DFT results

| Formula | Space group | Method | Remark | Result |
|---|---|---|---|---|
| Sc3NiGa3Ge2 | P-62m | DFT-r2SCAN | - | magnetic moment per atom 0.0 μB per atom |
| TaBS4 | I222 | r²SCAN+rVV10 | - | computed band gap 1.8 eV |
| ZnSn2F6 | R3 | HSE06+D3 | - | computed band gap 4.9 eV |
| NdTeBr | Pmmn | DFT-PBE | 4f moments left out | magnetic moment per atom 0.0 μB per atom |